Calculations on bis(ethylcyclopentadienyl)ruthenium adsorbed on a full inhibitor layer of (3-aminopropyl)triethoxysilane (bound by APTES → SiC9H22NO3* + ½ H2; 1.3 per nm²), less one molecule per cell, on clean ruthenium (0001) surface (1.57 nm² cell) with r2SCAN+rVV10 (remark: not checked against measurements) yield a molecular ΔE_ads (negative for binding) of -1.82 eV.
With r2SCAN+rVV10, we obtain for the reaction [CH3S]* + Mo(CO)6 → [CH3S]Mo(CO)5* + CO at a full inhibitor layer of methanethiol (bound by MeSH → CH3S* + ½ H2; 6.2 per nm²) on TiN(100) (clean surface) (1.78 nm² cell) (remark: not checked against measurements; from a constrained structure, not a true saddle) a transition-state energy relative to the separated reactants of 1.27 eV and an E_a from the adsorbed state of 1.69 eV.
With rev-vdW-DF2//r2SCAN+rVV10, we obtain for the reaction HfCl4 → HfCl3* + Cl* at a full inhibitor layer of (3-aminopropyl)triethoxysilane (bound by APTES → SiC7H18NO2* + C2H5O*; 1.3 per nm²), less one molecule per cell, on clean tungsten (110) surface (1.48 nm² cell) (remark: not checked against measurements) a transition-state energy relative to the separated reactants of -2.76 eV, an E_a from the adsorbed state of 0.18 eV, a change in transition-state energy due to the inhibitor (inhibited − uninhibited, most favorable site on each) of -0.14 eV and a ΔE_rxn (separated reactants → adsorbed products) of -2.82 eV.
Calculations on MoO2Cl2 adsorbed on aminated m-HfO2(001) with 3.8 bridging NH2/nm² and 3.8 bridging OH/nm² (1.06 nm² cell) with rev-vdW-DF2//r2SCAN+rVV10 (remark: not checked against measurements; the slab has a lower form) yield a molecular ΔE_ads (negative for binding) of -1.52 eV.
Calculations on the reaction [C6H6O3P]* + HfCl4 → Cl* + [C6H6O3P]HfCl3* at a full inhibitor layer of phenylphosphonic acid (bound by PhPO3H2 → PC6H6O3* + ½ H2; 4.7 per nm²) on clean copper (111) surface (1.48 nm² cell) with optB88-vdW//r2SCAN+rVV10 (remark: not checked against measurements; a higher saddle may lie on the way; from a constrained structure, not a true saddle; includes a rearrangement of the surface) yield a transition-state energy relative to the separated reactants of 0.84 eV and an E_a from the adsorbed state of 1.35 eV.
With r2SCAN+rVV10, we obtain for the reaction O-H* + HfCl4 → O-HfCl3* + HCl at a full inhibitor layer of phenylphosphonic acid (bound by PhPO3H2 + OH* → PC6H6O3* + H2O; 3.4 per nm²), less one molecule per cell, on amorphous SiO2 with 4.1 OH/nm² (1.45 nm² cell) (remark: one patch of a glass that a learned potential made; the slab has a lower form) a d_TS(H–Cl), reacting atoms of 1.30 angstrom, a d_TS(Hf–O), reacting atoms of 2.06 angstrom, a d_TS(O–H), reacting atoms of 1.88 angstrom and a d_TS(Hf–Cl), reacting atoms of 2.78 angstrom.
Calculations on the reaction Ru(tmm)(CO)3 → Ru(tmm)(CO)2* + CO (Ru(tmm)(CO)3 = tricarbonyl(trimethylenemethane)ruthenium) on dimerized Si(100)-(2×1) surface saturated with one Cl atom per dimer atom (1.18 nm² cell, gas at 10 Pa) with transition-state theory on rev-vdW-DF2//r2SCAN+rVV10 (remark: not checked against measurements) yield an Arrhenius activation energy for desorption of the gaseous product at 250 °C of 0.05 eV and a log10 of the first-order rate constant for desorption of the gaseous product in s⁻¹ at 250 °C of 12.9.
Calculations on the reaction Mo(C6H6)2 → Mo(C6H6)* + C6H6* on bare cubic TaN(100), distorted (1.54 nm² cell) with RPBE//r2SCAN+rVV10 (remark: r2SCAN+rVV10 missed its lab check on barriers; a structure isn't fully relaxed; from a constrained structure, not a true saddle; its electronic state is in doubt; the ideal slab's distortion is peculiar to this cell) yield a transition-state energy relative to the separated reactants of 0.90 eV.
With transition-state theory on optB88-vdW//r2SCAN+rVV10, we obtain for the reaction Si(OH)(OtBu)3 → Si(OtBu)3* + OH* (Si(OH)(OtBu)3 = tris(tert-butoxy)(hydroxy)silane) at a full inhibitor layer of (dimethylamino)trimethylsilane (bound by SiMe3(NMe2) → SiC5H14N* + ½ H2; 2.0 per nm²) on clean molybdenum (110) surface (1.54 nm² cell, gas at 10 Pa) (remark: not checked against measurements; a product has no bond to the surface, and might desorb; from a constrained structure, not a true saddle; other bonds change too; the inhibitors move aside, over an unknown barrier; with estimated vibrations) a log10 of the back-reaction rate constant in s⁻¹ at 250 °C of -10.0.
Calculations on the reaction Ru(EtCp)* + H2 → RuH* + EtCpH on a-Ta2O5 (4.7 OH/nm²) bearing O-Ru(EtCp)* formed by O-H* + Ru(EtCp)(dmpd) → O-Ru(EtCp)* + Hdmpd (1.27 nm² cell) with rev-vdW-DF2//r2SCAN+rVV10 (remark: not checked against measurements; from a constrained structure, not a true saddle; one patch of a glass that a learned potential made; the precursor's own reaction is doubtful; the slab has a lower form) yield a transition-state energy relative to the separated reactants of 0.40 eV.
Calculations on the reaction Si-H* + Ru(EtCp)2 → Si-Ru(EtCp)* + EtCpH (Ru(EtCp)2 = bis(ethylcyclopentadienyl)ruthenium) on β-Si3N4(0001) slab with coverages of 6.0 nm⁻² for Si-H and 6.0 nm⁻² for NH (1.50 nm² cell, gas at 10 Pa) with transition-state theory on optB88-vdW//r2SCAN+rVV10 (remark: r2SCAN+rVV10 missed its lab check on sticking probabilities) yield an Arrhenius activation energy of the surface reaction starting from the adsorbed state at 250 °C of 2.54 eV, a base-10 logarithm of the unimolecular rate constant from the adsorbed state in s⁻¹ at 250 °C of -11.9, a log10 of the back-reaction rate constant in s⁻¹ at 250 °C of 8.4 and a lg of the reactive collision probability at the surface at 250 °C of -21.3.
With transition-state theory on optB88-vdW//r2SCAN+rVV10, we obtain for the reaction MoO2Cl2 → MoO2Cl* + Cl* at a full inhibitor layer of acetic acid (bound by AcOH → C2H3O2* + ½ H2; 7.2 per nm²) on clean platinum (111) surface (1.67 nm² cell, gas at 10 Pa) (remark: not checked against measurements; an inhibitor lifts off the surface, over an unknown barrier; from a constrained structure, not a true saddle; includes a rearrangement of the surface; the inhibitors move aside, over an unknown barrier; the product can fall back, so it assumes a further step that takes 1 s; the top may be a constrained point on the way into the layer; with estimated vibrations) a log10 of the net rate per site in s⁻¹ at 250 °C, ignoring competing reactions of -7.9, a log10 of the net rate per site in s⁻¹ at 400 °C, ignoring competing reactions of -8.8 and a log10 of the net rate per site in s⁻¹ at 550 °C, ignoring competing reactions of -9.6.